Calculated properties

r²SCAN predicts that Ag2AlBS4 (I-4) has a percent expansion of the a axis for 1% volume expansion of 0.29 and a per cent change in c-axis length for a unit-cell volume change of 1 per cent of 0.42.

r2SCAN+U+rVV10 predicts that Mn(H2PO4)2·2H2O (P21/c) has a percent expansion of the a axis for 1% volume expansion of 0.51, a relative change in lattice constant b (%) for a volume expansion of 1% of 0.09 and a per cent change in c-axis length for a unit-cell volume change of 1 per cent of 0.14.

r²SCAN gives InAl7N8 (Cm) a percent expansion of the a axis for 1% volume expansion of 0.35, a relative change in lattice constant b (%) for a volume expansion of 1% of 0.34 and a per cent change in c-axis length for a unit-cell volume change of 1 per cent of 0.34.

r²SCAN predicts that Ba3TiSn2O9 (P-3m1) has a percent expansion of the a axis for 1% volume expansion of 0.33 and a per cent change in c-axis length for a unit-cell volume change of 1 per cent of 0.33.

r2SCAN+U predicts that YFe2O4 (C2/m) has a percent expansion of the a axis for 1% volume expansion of 0.29, a relative change in lattice constant b (%) for a volume expansion of 1% of 0.33 and a per cent change in c-axis length for a unit-cell volume change of 1 per cent of 0.37.

r2SCAN+U predicts that FeIn2TeO8 (Cmmm) has a percent expansion of the a axis for 1% volume expansion of 0.30, a relative change in lattice constant b (%) for a volume expansion of 1% of 0.48 and a per cent change in c-axis length for a unit-cell volume change of 1 per cent of 0.22.

r²SCAN predicts that GdScSi (I4/mmm) has a percent expansion of the a axis for 1% volume expansion of 0.36 and a per cent change in c-axis length for a unit-cell volume change of 1 per cent of 0.27.

r²SCAN gives MgIrF6 (R-3) a percent expansion of the a axis for 1% volume expansion of 0.52 and a per cent change in c-axis length for a unit-cell volume change of 1 per cent of -0.03.